With PBEsol with the coupling to phonons, we obtain for LaAcTe in No. 139 a Sommerfeld coefficient of 14.26 mJ/(mol K²).